GaInO4Zn [R3m], Sc on the Zn site, ordered cell, defect charge +1; r2SCAN + T-matrix (remark: not checked against measurements; the defect's scattering is probably a little low; a charged defect's resonance can depend on the cell's size; the real, disordered material conducts heat much less well); lowest resonance frequency of phonon scattering from scattering phase shifts, sharp and broad resonances alike 3.0 THz
4H-SiC [P63mc], interstitial B, 4H polytype, charge +3; HSE06 (partly with r2SCAN force constants) + T-matrix (remark: not checked against measurements; the defect's scattering is probably a little low; a charged defect's resonance can depend on the cell's size; from a small supercell, whose images affect the defect strongly); lowest resonance frequency of phonon scattering from scattering phase shifts, sharp and broad resonances alike 11 THz
monoclinic Ga2O3, Si interstitial, net charge +4 e; HSE06 (partly with r2SCAN force constants) + T-matrix (remark: not checked against measurements; the defect's scattering is probably a little low; a charged defect's resonance can depend on the cell's size; rough, as a distortion around the defect is nearly unstable); lowest resonance frequency of phonon scattering from scattering phase shifts, sharp and broad resonances alike 0.69 THz